{"formula": "CrMoC2", "sg": "P-3m1", "case": "neutral C on the Cr site (C_Cr) (site 2 of 2), supercell size: 32 atoms, reference: pure elements", "xc": "DFT-PBEsol", "E_form [eV]": 6.47}
{"formula": "Ir4TiSc3", "sg": "P4/mmm", "case": "neutral missing Ti atom (V_Ti), supercell size: 32 atoms, reference: pure elements", "xc": "DFT-PBEsol", "E_form [eV]": 3.03}
{"formula": "Sn2AgSb3", "sg": "Cc", "case": "neutral Ag on the Sn site (Ag_Sn) (site 2 of 2), supercell size: 36 atoms, reference: pure elements", "xc": "DFT (LDA)", "remark": "doubtful: it includes the strain energy of another functional's geometry", "E_form [eV]": 1.07}
{"formula": "Au3Mg2Ca3", "sg": "P6_3/mcm", "case": "neutral missing Au atom (V_Au), supercell size: 32 atoms, reference: pure elements", "xc": "DFT-PBEsol", "E_form [eV]": 1.62}
{"formula": "Bi2PtSe", "sg": "R-3m", "case": "neutral missing Bi atom (V_Bi), supercell size: 28 atoms, reference: pure elements", "xc": "DFT-PBEsol", "E_form [eV]": 1.95}
{"formula": "B6N3P2As", "sg": "P3m1", "case": "neutral N vacancy (site 2 of 3), 48-atom cell, from the pure elements", "xc": "DFT-HSE06", "remark": "doubtful: it includes the strain energy of another functional's geometry", "E_form [eV]": 2.93}
{"formula": "MnKRb2F6", "sg": "I4/m", "case": "neutral missing F atom (V_F) (6-fold site), supercell size: 30 atoms, reference: pure elements", "xc": "DFT-r2SCAN", "E_form [eV]": 4.55}
{"formula": "PdSi3P4", "sg": "I-42m", "case": "neutral P vacancy, 32-atom cell, from the pure elements", "xc": "DFT-PBEsol", "E_form [eV]": 1.25}
{"formula": "Al6AuPd5", "sg": "P2/m", "case": "neutral missing Al atom (V_Al) (next to 6 Al, 2 Au and 6 Pd), supercell size: 24 atoms, reference: pure elements", "xc": "MS-PBEl", "remark": "doubtful: it includes the strain energy of another functional's geometry", "E_form [eV]": 1.63}
{"formula": "Fe2P2O7", "sg": "C2/m", "case": "neutral missing O atom (V_O) (site 1 of 3), supercell size: 33 atoms, reference: pure elements", "xc": "DFT-PBEsol", "E_form [eV]": 3.99}
{"formula": "Bi2SnIn9", "sg": "P4/mmm", "case": "neutral Sn on the Bi site (Sn_Bi), supercell size: 24 atoms, reference: pure elements", "xc": "DFT-HSE06", "remark": "doubtful: it includes the strain energy of another functional's geometry", "E_form [eV]": 0.09}
{"formula": "Pd3Pt2Ba8", "sg": "C2/m", "case": "neutral missing Pd atom (V_Pd) (site 1 of 2), supercell size: 26 atoms, reference: pure elements", "xc": "optB88-vdW", "remark": "doubtful: it includes the strain energy of another functional's geometry", "E_form [eV]": 0.61}
{"formula": "Ga8TeSe4S3", "sg": "P3m1", "case": "neutral Ga-on-Se antisite (site 2 of 4), 48-atom cell, from the pure elements", "xc": "MACE-MPA-0 (machine-learned potential)", "remark": "doubtful: it includes the strain energy of another functional's geometry", "E_form [eV]": 2.54}
{"formula": "AuPd3Ca2Si4", "sg": "P-4m2", "case": "neutral missing Pd atom (V_Pd) (site 1 of 3), supercell size: 40 atoms, reference: pure elements", "xc": "vdW-DF3-opt1", "remark": "doubtful: it includes the strain energy of another functional's geometry", "E_form [eV]": 2.11}
{"formula": "Mo4Nb3", "sg": "R3m", "case": "neutral missing Nb atom (V_Nb) (site 2 of 3), 28-atom supercell, Mo-rich conditions", "xc": "DFT-PBEsol", "remark": "doubtful", "E_form [eV]": 3.43}
{"formula": "NiVSrAs2", "sg": "I-4m2", "case": "neutral missing Ni atom (Va_Ni), supercell size: 25 atoms, reference: pure elements", "xc": "DFT-PBEsol", "E_form [eV]": 1.33}
{"formula": "Tl5Se2I", "sg": "I4/mcm", "case": "neutral missing Tl atom (V_Tl) (6-fold site), supercell size: 32 atoms, reference: pure elements", "xc": "PET-MAD-S 1.6 (machine-learned potential)", "E_form [eV]": 0.88}
{"formula": "CoTiSi", "sg": "P4/nmm", "case": "neutral missing Co atom (V_Co), supercell size: 24 atoms, reference: pure elements", "xc": "MACE-MPA-0 (machine-learned potential)", "E_form [eV]": 2.02}
{"formula": "CuIrB", "sg": "Fdd2", "case": "neutral missing Cu atom (V_Cu), supercell size: 24 atoms, reference: pure elements", "xc": "DFT-PBEsol", "E_form [eV]": 0.97}
{"formula": "Al", "sg": "P31m", "case": "neutral monovacancy (V_Al) (site 1 of 4), supercell size: 54 atoms, reference: pure elements", "xc": "DFT-HSE06", "remark": "doubtful: it includes the strain energy of another functional's geometry", "E_form [eV]": 0.49}
{"formula": "Li2SnGeS4", "sg": "Cm", "case": "neutral S vacancy (site 1 of 3), 32-atom cell, from the pure elements", "xc": "r2SCAN+SOC", "remark": "doubtful: it includes the strain energy of another functional's geometry", "E_form [eV]": 2.09}
{"formula": "La8P3NTe4", "sg": "R-3m", "case": "neutral La vacancy (next to 3 P and 3 Te), 32-atom cell, from the pure elements", "xc": "vdW-DF2", "remark": "doubtful: it includes the strain energy of another functional's geometry", "E_form [eV]": 2.64}
{"formula": "BiSn3Rh4Sr2", "sg": "P-4m2", "case": "neutral Sn on the Rh site (Sn_Rh) (site 2 of 3), supercell size: 30 atoms, reference: pure elements", "xc": "DFT (LDA)", "remark": "doubtful: it includes the strain energy of another functional's geometry", "E_form [eV]": 0.74}
{"formula": "CuRbF3", "sg": "P4/mbm", "case": "neutral missing F atom (V_F) (6-fold site), supercell size: 30 atoms, reference: pure elements", "xc": "SevenNet-0 (machine-learned potential)", "E_form [eV]": 2.84}